First-principles data

1. C18H12N2Te2 (C2): HSE06+D3(BJ) average electron effective mass 1.06 mₑ
2. In4Al3P2As5 (R3m): PBEsol average electron effective mass 0.05 mₑ
3. KNaSr2Cl6 (R3), (10-10) in-plane biaxial strain of -1.6%: LDA average electron effective mass 0.41 mₑ
4. Pb3ZrHf2O9 (Cm), same cell size and shape as Pb3ZrTi2O9: r2SCAN average electron effective mass 0.32 mₑ
5. Sc2In2N3F3 (C2): r2SCAN average electron effective mass 0.40 mₑ
6. C4H8N2O3 (P21): vdW-DF3-opt1 average electron effective mass 2.59 mₑ
7. ScSiO (R-3m): HSE06 average electron effective mass 0.81 mₑ
8. CdI2-type YbI2 (P-3m1): rVV10 (remark: doubtful: two programs disagree under rVV10) average electron effective mass 0.50 mₑ
9. lithium oxide (Pnma), (100) in-plane biaxial strain of +1.5%: GLLB-SC average electron effective mass 0.81 mₑ
10. C2N2S3 (Pnma): rev-vdW-DF2 average electron effective mass 0.90 mₑ
11. C6H4ClNO2 (P-1), at 1.5 GPa: HSE06+D3 average electron effective mass 1.26 mₑ
12. CsInBiH (P3m1): r2SCAN (remark: doubtful: the gap is so narrow that the bands may be inverted) average electron effective mass 0.03 mₑ
13. Sr2AgCuS2F2 (P-4m2): rSCAN average electron effective mass 0.36 mₑ
14. LaAsO3 (R3m): mTASK (remark: doubtful) average electron effective mass 3.29 mₑ
15. SrMoS4 (I41/amd), (001) in-plane biaxial strain of +1.5%: TASK average electron effective mass 0.75 mₑ
16. Ba3SrPd4Te4 (C2), (010) in-plane biaxial strain of -0.75%: r2SCAN average electron effective mass 0.19 mₑ